Formula, Space group, System, Functional, Remark, Surface energy [J/m²], experimental value
(0 0 1)-oriented Ba₂HfO₄ surface, "I4/mmm, No. 139", 20.4 Å thick film, DFT-PBE, -, 0.50, -
(0001)-oriented rhombohedral bismuth surface, -, 7.8 Å thick film, PET-OMat-S (machine-learned potential), -, 0.21, "Bi (phase not stated): mean surface energy 0.55 J/m² (523 K, approximate value)"
(0001)-oriented beta-silicon nitride surface, -, 7.3 Å thick film, PBE+D3(BJ), doubtful: it includes the strain energy of another functional's geometry, 3.05, Si3N4 (phase not stated): mean surface energy 1.8 J/m² (clean powder surface)
(0 1 0)-oriented RbInBr₄ surface, "P2₁/c, No. 14", 7.2 Å thick film, DFT-PBEsol, -, 0.03, -
(1 1 0)-oriented body-centered cubic gold surface, -, 4.6 Å thick film, EAM (force field), -, 0.77, Au (Fm-3m): mean surface energy 1.39 J/m² (at melting point)
(112̄0)-oriented In₄NP₂As surface, "R3m, No. 160", 4.1 Å thick film, DFT-PBE, -, 0.32, -
(1 1 1)-oriented Cu3Au-type VPt₃ surface, -, 4.5 Å thick film, SevenNet-l3i5 (machine-learned potential), -, 1.29, -
(0 1 0)-oriented ordered Hf₀.₅Zr₀.₅N surface, "C2/m, No. 12", 4.8 Å thick film, PET-OMat-S (machine-learned potential), -, 2.00, -
(1 0 0)-oriented Ti₂CO₂ surface, "I4̄m2, No. 119", 8.2 Å thick film, MACE-MPA-0 (machine-learned potential), -, 1.16, -
AgAl, R-3m, "(11-20) surface, 8.9 Å film", MACE-MPA-0 (machine-learned potential), -, 0.86, -
(0 0 1)-oriented TiSi2-type titanium digermanide surface, -, 6.6 Å thick film, DFT-PBE, -, 1.53, -
(101̄0)-oriented Pd₂As surface, "P6̄2m, No. 189", 17.3 Å thick film, DFT (r2SCAN), -, 0.87, -